Crystal & Space group & System & Theory & Remark & Result \\
\hline
4H-SiC & P63mc & Pd on C's site, 4H polytype, hexagonal (h) C site, charge +2, no free-carrier scattering, 1e20 defects/cm³ & HSE06 (partly with r2SCAN force constants) + T-matrix and Boltzmann transport & the same calculation in r2SCAN missed its lab check on dopants that give free carriers; the defect's scattering is probably a little low; from a small supercell, whose images affect the defect strongly & mean phonon-defect scattering rate (2 THz) 88 ns⁻¹; mean phonon-defect scattering rate (3 THz) 10 ns⁻¹; mean phonon-defect scattering rate (4 THz) 11 ns⁻¹; mean phonon-defect scattering rate (6 THz) 29 ns⁻¹; mean phonon-defect scattering rate (8 THz) 90 ns⁻¹; mean phonon-defect scattering rate (12 THz) 120 ns⁻¹ \\
low-density non-crystalline InGaZnO$_4$ (mass density 4.75 g/cm³) & - & O atom (bonded to 3 In and 1 Ga; 2.45 Å from the defect) at interstitial H (charge -1; as a hydroxyl; nearest metals Zn at 2.4 Å, In at 2.5 Å, Zn at 2.5 Å, Zn at 2.9 Å and Ga at 3.1 Å) & r²SCAN & not checked against measurements; a learned potential made the glass; metals trap two of the electrons, and in HSE06 such forms are almost never as stable as charge +1; without the cell's charged background, about 0.2 eV higher per unit of positive charge; with the core hole its sign may differ & initial-state O 1s binding-energy shift (relative to its element's mean in the defect-free film) -0.28 eV; initial-state O 1s binding-energy shift (relative to the same atom without the defect) -0.03 eV \\
AlN & F-43m & inclusion of four hexagonally stacked layers on (111), both faces together, repeated every 55 Å & r²SCAN & not checked against measurements & calculated band gap narrowing 0.424 eV; valence band edge relative to the perfect crystal's 0.298 eV; conduction band edge relative to the perfect crystal's -0.126 eV \\
monoclinic (P21/c) ZrO2 with Ni on 6.25% of the cation sites and compensating vacancies on 3.12% of the O sites & - & stress-free, one quasi-random Zr30Ni2O62 cell & PBEsol & - & mean static permittivity (at fixed strain) 19.9; lowest principal static permittivity (at fixed strain) 16.7; middle principal static permittivity (at fixed strain) 20.8; highest principal static permittivity (at fixed strain) 22.1 \\
silicon-I & - & Fe$_\text{i}$–Ga$_\text{Si}$ center, charge +1, spin 2, about Cs symmetry, nucleus: Si with 3 Si at 2.35 to 2.37 Å, 1 Ga at 2.44 Å and 1 Fe at 2.81 Å, 2.81 Å from the atom with the most spin & r2SCAN on HSE06 geometries & - & net spin on the atom (in its Voronoi cell) 0.029 electrons \\
gaseous GaC8H18NO in the saturated vapor over solid Ga2(C6H12NO)2(Me)4 (C6H12NO has SMILES CC([O-])=NC(C)(C)C) & - & molecular crystal, space group P-1, hypothetical packing copied from the Al analogue & PBE0-D4//rev-vdW-DF2 & the same calculation in rev-vdW-DF2 missed its lab check on differences between like compounds; melting and decomposition are ignored; this method overstates metal-organics' vapor pressures, on average over tenfold; a free molecule has an imaginary mode & mole fraction (at the temperature where the vapor pressure is 1 Torr) 1 \\
rupture of the Hf–O linkage of Hf(OH)$_3$–OSi(OH)$_3$ (a molecular model of hafnium silicate) on reaction with HF in water & - & plus 3 explicit H2O, etchant conc. 1 M, route beginning with attachment of the incoming group to the metal & ωB97M-V/SMD//B3LYP-D4 & this method missed its lab check; the metal has fewer neighbors than in many solids, so may react far more easily than its film; the metal may hold too few waters; ωB97M-V's barriers on metals are below measured ones; forms with a further bridge, which can be much lower, were left out & Gibbs energy barrier at 25 °C (largest rise from the reactants or any minimum reached first) 64.4 kJ/mol; log10 of the Eyring rate per bond in s⁻¹ (25 °C, 1 mol/L of etchant) 1.5 \\
amorphous Si$_2$N$_2$O (1.7 NH$_2$/nm², 3.4 OH/nm², 3.4 NH/nm²) & - & MoCl5 adsorbed on a full inhibitor layer of (dimethylamino)trimethylsilane (bound by SiMe3(NMe2) + H* → SiC3H9* + C2H7N; 2.5 per nm²), surface cell area 1.18 nm², p = 10 Pa & transition-state theory on HSE06-D3(BJ)//r2SCAN+rVV10 & not checked against measurements; its electronic state is in doubt; one patch of a glass that a learned potential made; the slab has a lower form; with estimated vibrations & log10 of the equilibrium fractional coverage by the intact molecule, ignoring reactions (400 °C) -9.6 \\
the gas-phase dissociative electron attachment e⁻ + SiH2(OMe2) → SiH2⁻ + Me2O & - & - & CCSD(T)//ωB97X-D3(BJ) & not checked against measurements & thermochemical threshold energy at 0 K -0.24 eV \\
an isolated pair of neutral Co and Ta atoms & - & lowest electronic state found, the interaction energy over the bare nuclei's repulsion & scalar-relativistic r2SCAN & not checked against measurements; r2SCAN's free Co atom has a configuration that isn't the lowest in CCSD(T); lacks spin-orbit coupling, which matters here & screening function (1 Å apart) 0.00437; screening function (1.1 Å apart) 0.00278; screening function (1.2 Å apart) 0.00172; screening function (1.3 Å apart) 0.000999; screening function (1.4 Å apart) 0.000528; screening function (1.5 Å apart) 0.000226 \\
wurtzite GaN containing 33.3 at.% gadolinium relative to total cations & - & (0001) growth plane, +3% biaxial strain, one quasi-random Ga$_{32}$Gd$_{16}$N$_{48}$ simulation cell, free of domain walls & PBEsol & the same calculation in r2SCAN+rVV10 missed its lab check & piezoelectric constant d33,f of a clamped film (along its normal) 11.06 pm/V \\
(110)-oriented ZnF$_2$ surface & - & reaction Zn* + 2 F* + 2 CH4(g) → Zn vacancy + Zn(CH3)2(g) + 2 HF(g) at a top Zn atom (originally bonded to 5 F), cell area 1.65 nm² & r2SCAN+rVV10 & this method missed its lab check on which materials etch & overall reaction energy per atom removed 5.83 eV \\
formation of [TaOF$_5$]²⁻(aq) and H⁺(aq) from [TaF$_5$(OH)]⁻(aq) & - & - & PBE0-D3(BJ)/SMD//B3LYP-D4 with 12 explicit outer waters & the same calculation in ωB97M-V/SMD missed its lab check; the method's mean absolute error on like measurements is 2.2 log units & pKa at 25 °C 5.5 \\
wurtzite-structure AlN with 18.8% cation-site occupancy by silicon and 6.25% charge-compensating metal-site vacancies & - & fully relaxed, one Al$_{36}$Si$_9$N$_{48}$ SQS, uniform switching through the layered hexagonal (P6_3/mmc) structure & r2SCAN+rVV10 & - & volume per cation site (at the transition state) 18.87 Å³; c/a ratio (at the transition state) 1.285; calculated band gap (at the transition state) 3.54 eV \\
OsSi & Pm-3m & Si on Os's site & RPBE + dilute-defect thermodynamics & not checked against measurements & effective formation energy at low temperature (stoichiometric crystal) 2.63 eV \\
homogeneous gas reaction in which WOCl$_4$ and Al(CH$_3$)$_3$ swap ligands to yield WO(CH$_3$)Cl$_3$ and Al(CH$_3$)$_2$Cl & - & - & r2SCAN-D4//ωB97X-D3(BJ) & not checked against measurements & transition-state enthalpy at 298 K (relative to the separated reactants, singlet path, step 1 of 2) -40.8 kJ/mol \\
amorphous In-Ga oxide (In:Ga = 1:2) & - & Ga atom (bonded to 5 O; 2.33 Å from the defect) at interstitial H (charge -1; as a hydroxyl; nearest metals Ga at 2.3 Å, Ga at 2.6 Å, Ga at 2.7 Å, In at 2.8 Å and Ga at 3.1 Å) & r²SCAN & not checked against measurements; a learned potential made the glass; metals trap two of the electrons, and in HSE06 such forms are almost never as stable as charge +1; includes a lasting rearrangement of the glass; without the cell's charged background, about 0.2 eV higher per unit of positive charge; with the core hole its sign may differ & initial-state Ga 1s binding-energy shift (relative to its element's mean in the defect-free film) 0.19 eV; initial-state Ga 1s binding-energy shift (relative to the same atom without the defect) -0.18 eV \\
vacancy of oxygen at the 180-degree domain wall on (010) in polar orthorhombic (Pca21) Hf$_{0.5}$Zr$_{0.5}$O$_2$ & - & with the tetragonal pattern reversed and the polar layers in register, which is locally Pbca, cations ordered in planes that alternate along c, at +1% biaxial strain across the polar axis, charge +2, defect at (0.25, 0.75, 0.25) of the non-polar parent's cell, 3-fold O site, one defect per 53 Å² of wall, wall moving with oxygen crossing the cation plane & r2SCAN on r2SCAN+rVV10 geometries & not checked against measurements; uncorrected for its images' field, which can attract the wall & barrier for the wall to step through the defect (easier direction) 0.949 eV; barrier for the wall to step through the defect (harder direction) 1.067 eV; highest overall climb for the wall to pass the defect (easier direction) 1.148 eV; highest overall climb for the wall to pass the defect (harder direction) 1.149 eV \\
gaseous Bi(OH)3 & - & name: trihydroxobismuth & ωB97M-V//ωB97X-D3(BJ) & - & change in the cation's energy on relaxing from the neutral's geometry -0.61 eV \\
atomic H adsorbed on α-cristobalite SiO2(101) with 4.9 F per nm² & - & θ = 0.61 nm⁻² & r2SCAN+rVV10 & - & net Bader charge on the adsorbate 0.01 e; vacuum level shift on adsorption 0.00 eV; magnitude of the adsorbate's Hirshfeld spin moment 0.89 μB \\
MoSe$_2$ (4 ML, layer sequence AbA BcB AbA BcB) & - & registry given bottom first, anions in caps, symmetric dual-gate FET doping, electronic T = 300 K, frozen ions & LDA & not checked against measurements & share of the carriers on layer 3 from the bottom with 1×10¹³ electrons per cm² 0.38; share of the carriers on layer 4 from the bottom with 1×10¹³ electrons per cm² 0.15; share of the carriers on layer 1 from the bottom with 3×10¹³ electrons per cm² 0.22; share of the carriers on layer 2 from the bottom with 3×10¹³ electrons per cm² 0.27; share of the carriers on layer 3 from the bottom with 3×10¹³ electrons per cm² 0.34; share of the carriers on layer 4 from the bottom with 3×10¹³ electrons per cm² 0.17 \\
aqueous-phase [Y(OH)(H$_2$O)$_7$]2+ & - & spin singlet, dodecahedral coordination & ωB97M-V/SMD//B3LYP-D4 with 12 explicit outer waters & - & mean total intrinsic atomic orbital charge on the outer waters 0.41 e \\
gaseous Sc(MeCp) & - & name: (methylcyclopentadienyl)scandium & PBE0-D3(BJ)//ωB97X-D3(BJ) & not checked against measurements & vertical ionization energy 5.42 eV; adiabatic ionization energy 5.36 eV; vertical electron affinity 0.48 eV; adiabatic electron affinity 0.54 eV; anion vertical detachment energy 0.56 eV \\
the reaction CH2CH* + O* → CH2C* + OH* on Ir(111) & - & - & optB88-vdW//rev-vdW-DF2 & the same calculation in rev-vdW-DF2 missed its lab check & activation barrier from the separately adsorbed reactants 1.32 eV \\
(110)-oriented TiO$_2$/ZrO$_2$ superlattice in the rutile structure & - & repeated bilayers of 1 and 3 cation planes, free of stress, Pm symmetry, axes follow the ideal rutile cell, labeled so that a ≤ b & LDA & not checked against measurements & lattice constant a 4.764 Å; lattice constant b 4.764 Å; lattice constant c 3.177 Å; volume per formula unit 36.05 Å³; largest deviation of a cell angle from 90° 0.7 degrees \\
amorphous In-Zn mixed oxide with a molar In-to-Zn ratio of 1:1 & - & In atom (bonded to 6 O at 2.12 to 2.57 Å), melt-quench model no. 3, without defects & HSE06 on r2SCAN geometries & such values missed their lab check, which had only other elements; a learned potential made the glass & quadrupole coupling C_Q of ¹¹⁵In -231 MHz \\
Si(001)-2x1:H & - & reaction PH3(g) + H* → PH2* + H2(g) (exchange with a surface group; the two bonds swap partners) at a surface Ge atom next to Si, surface supercell of 2.36 nm² & ωB97M-V//r2SCAN+rVV10 & not checked against measurements & adsorption energy before reaction (negative if bound) -0.28 eV; reaction energy (from the separated reactants to the separated products) -0.24 eV; reaction energy (from the separated reactants to the adsorbed products, before desorption) -0.29 eV; desorption energy of the gaseous product 0.04 eV \\
[HfCl$_2$(OH)$_2$(H$_2$O)$_2$](aq) + H⁺(aq) + Cl⁻(aq) = [HfCl$_3$(OH)(H$_2$O)$_2$](aq) + H$_2$O & - & - & r2SCAN-D4/SMD//B3LYP-D4 with 12 explicit outer waters & not checked against measurements, and ωB97M-V/SMD's mean absolute error on binding constants is 1.8 log units & log10 of the equilibrium constant at 25 °C -1.2 \\
the reaction acac* + H2O* → Hacac* + OH* on Mo(321) & - & Hacac: acetylacetone (enol), acac: acetylacetonate & RPBE//rev-vdW-DF2 & - & activation barrier from the separately adsorbed reactants 0.57 eV \\
cubic rhodium (Rh) & Fm-3m & Bi$_\text{Rh}$ center & RPBE + defect scattering theory & - & residual resistivity in the dilute limit 3.80 μΩ cm per at.% \\
isolated neutral Mo–Mo atom pair & - & lowest state found, head-on (180° c.m. scattering), c.m. energies & scalar-relativistic MP2 & not checked against measurements; less sure, as one determinant describes the pair poorly; far from CCSD(T), as second order isn't enough & distance of closest approach (at 1 eV) 1.527 Å; distance of closest approach (at 3 eV) 1.503 Å; distance of closest approach (at 10 eV) 1.430 Å; distance of closest approach (at 30 eV) 1.303 Å \\
diamond-cubic germanium & Fd-3m & substitutional vanadium, q = -1, 2 unpaired spins & HSE06 & from a small supercell, whose images affect the defect strongly; one k-point may split these falsely by several percent & on-site force constant of V (softest direction) 11.6 eV/Å²; on-site force constant of V (intermediate direction) 11.6 eV/Å²; on-site force constant of V (stiffest direction) 12.4 eV/Å² \\